When the etch step (*O)3Si(CF3) + HF(g) + H2O(g) → (*O)2SiF(CF3) + *OH + H2O(g) (HF breaking the Si-O back bond, with H2O as the proton's relay) on α-cristobalite SiO2 cut along the (101) plane and hydroxylated to 4.9 Q³ Si–OH groups per nm² (1.63 nm² cell) is calculated with r2SCAN+rVV10 (remark: not checked against measurements; a better way to the gas may need less; the product is barely a minimum), the desorption energy of the gaseous product is 0.69 eV.